Computed values

## GaTi2Ge3 (space group C2, #5), spin-orbit: if heavy
phonons alone in r2SCAN, at 300 K results
intrinsic (phonon-limited) resistivity ρ at room temperature: 19.79 micro-ohm cm
conduction-electron mean free path at room temperature calculated with r2SCAN plus any correction for spin-orbit interaction: 6.1 nm

## CdPd4Si3 (space group Pmn21, #31), spin-orbit: if heavy
phonons alone in r2SCAN, at 300 K results
intrinsic (phonon-limited) resistivity ρ at room temperature: 37.13 micro-ohm cm
electron λ_mfp(300 K): 5.9 nm

## Ni4CoFe5 (space group P4/m, #83)
phonons alone in PBEsol, with the spins held in order, at 300 K results
intrinsic (phonon-limited) resistivity ρ at room temperature: 4.49 micro-ohm cm
electron MFP for e-ph scattering ℓ_e-ph(300 K): 37.3 nm

## W4Ti3C7 (space group R-3m, #166), spin-orbit: if heavy
the Boltzmann equation for a metal (on r2SCAN's electron-phonon coupling, with PBEsol's spin-orbit correction) results
intrinsic (phonon-limited) resistivity ρ at room temperature: 31.68 micro-ohm cm
ρ_ph(300 K) along the best-conducting direction (r2SCAN, SOC-corrected where applicable): 22.10 micro-ohm cm
ρ_max/ρ_min over directions (r2SCAN, SOC-corrected where applicable): 10.84
conduction-electron mean free path at room temperature calculated with r2SCAN plus any correction for spin-orbit interaction: 21.7 nm
τ_Drude (300 K, r2SCAN, SOC-corrected where applicable): 39.3 fs
electrical resistivity of a square nanowire 8 nm wide at room temperature (r2SCAN, with any SOC correction): 55.1 micro-ohm cm